Task: estimate the r²SCAN, with a whole hole result for cubic BaMoO$_3$ (element: O, hole: whole).
Answer: absorption cross-section at the first O K-edge peak with a full core hole 0.276 Mb